We ran HSE06 hybrid DFT on monoclinic HfRb3SbS2 in Cm and found that its calculated lowest direct bandgap is 0.73 eV. We ran DD-r²SCANH with spin-orbit coupling on CsCuTe in P63/mmc and found that its calculated band gap is 1.59 eV. When orthorhombic Y3C4H2 in Cmmm is calculated with r2SCAN meta-GGA, the atomic volume is 11.9 Å³ per atom. When rhombohedral CdNa4P2 in R-3m is calculated with r²SCAN+rVV10, the MFP below which phonons contribute 50% of κ_lat at 300 K (r²SCAN, BTE) is 17.6 nm, the isotopically pure average lattice thermal conductivity at 300 K (r2SCAN, BTE) is 2.51 W m⁻¹ K⁻¹, the r2SCAN BTE 4ph share of heat-carrying phonon scattering at T = 300 K is 10 % and the maximum directional lattice thermal conductivity at 300 K from the Boltzmann transport equation with r2SCAN is 2.59 W m⁻¹ K⁻¹. When SrCuP in P63/mmc is calculated with r²SCAN+rVV10, the E_form is -0.96 eV/atom. When tetragonal Zn3Se2Br2 in P-4m2 is calculated with r²SCAN+rVV10, the atomic volume is 25.0 Å³ per atom. When monoclinic MgBaB2O5 in C2 is calculated with r2SCAN meta-GGA, the total magnetic moment per atom is 0.00 Bohr magnetons per atom. We ran r2SCAN meta-GGA on Au3In in Pmmn and found that its total magnetic moment per atom is 0.00 Bohr magnetons per atom. When tetragonal Bi5Hg2Li5 in I4mm is calculated with r²SCAN+rVV10, the flat-surface solar absorptance is 15 %, the plasmonic FOM (−Re ε/Im ε) at 633 nm is 2.33, the R at 633 nm is 88 %, the visible light transmittance of a film 10 nm thick is 33 % and the reflectance difference between polarizations at 633 nm is 13 points. We ran r²SCAN+rVV10 on Ta(TeO3)2Cl in P-1 and found that its calculated band gap is 3.31 eV. When Ti3GaB2 in R3m is calculated with r2SCAN meta-GGA, the volumetric mass density is 5.06 g/cm3, the energy relative to competing phases is 131 meV atom⁻¹, the cohesive energy (E_coh) is 5.55 eV/atom and the density of states at the Fermi level is 0.52 per eV per atom. We ran r2SCAN meta-GGA on tetragonal RhMg2H2 in I4/mmm and found that its atomic volume is 11.1 Å³ per atom. When trigonal Cd2MgP2 in P-3m1 is calculated with r2SCAN meta-GGA, the highest hole effective mass in any crystal direction is 0.98 mₑ, the splitting between the top two valence bands at the VBM is 0.16 eV, the closest approach in energy of the next band to the lowest conduction band in the vicinity of the CBM is 1.36 eV, the smallest energy separation to the next band among states near the valence band maximum is 0.00 eV, the magnitude of the exchange splitting of the conduction band edge is 0.00 eV and the abs(E_v↑ − E_v↓) is 0.00 eV. In the lab, SnS2 (P-3m1) shows a formation enthalpy of -0.577 eV/atom (298 K). When monoclinic tin(IV) sulfide in C2/m is calculated with HSE06+D3, the E_form is -0.39 eV/atom. When tetragonal SnSc in I4_1/amd is calculated with r2SCAN meta-GGA, the E_form is -0.69 eV/atom. When rhombohedral TaHg6Te4F9 in R3 is calculated with r2SCAN meta-GGA, the calculated Kane energy at the minimum direct band gap is 0.06 eV. We ran PBEsol, harmonic on Ti2SiC in P63/mmc (element: Si) and found that its lowest Γ-point optical phonon frequency (PBEsol, negative if imaginary) is 122 cm-1, its highest Γ-point phonon frequency without LO-TO splitting (PBEsol) is 650 cm-1, its PBEsol frequency of the softest cell-doubling mode (negative values denote imaginary modes) is 75 cm-1, its most negative imaginary-mode wavenumber calculated with the PBEsol functional (0 if none) is 0 cm-1, its maximum lattice vibrational frequency at the PBEsol level is 692 cm-1 and its mean vibrational frequency calculated with the PBEsol functional is 363 cm-1. When URh6Si4 in P-6m2 is calculated with r2SCAN meta-GGA, the maximum local magnetic moment is 2.03 μB, the magnetization is 0.16 T, the spin polarization ratio at the Fermi energy (absolute value) is 8 % and the energy by which FM order is favored over the best competing order is 6 meV per magnetic atom. We ran r2SCAN meta-GGA on MoTc3Al2B4 in Amm2 and found that its volumetric mass density is 7.78 g/cm3, its cohesive energy (E_coh) is 6.16 eV/atom and its density of states at the Fermi level is 0.288 per eV per atom. When orthorhombic Pa2CS3 in Pccm is calculated with r²SCAN+rVV10, the atomic volume is 19.3 Å³ per atom. We ran linear response in r²SCAN on cubic PtLiTe in F-43m and found that its electron-phonon coupling parameter λ_el-ph is 0.65. We ran r2SCAN meta-GGA on Lu3B2N4 in Immm and found that its bandwidth of hyperbolic dispersion is 0.70 eV, its chroma C* is 11, its CIELAB lightness is 49, its colour coordinate a* is -1, its yellowness (b*) is -11 and its minimum plasma frequency over polarization directions is 1.83 eV. We ran r²SCAN+D4 on monoclinic Li2BiO3H in P2_1/m and found that its total magnetic moment per atom is 0.00 Bohr magnetons per atom. We ran r²SCAN+rVV10 on tetragonal PdCs2I6 in I4/mmm and found that its frequency of the lowest Γ-point optical mode is 20 cm-1 and its frequency of the highest optical mode at the Γ point (LO–TO splitting included) is 210 cm-1.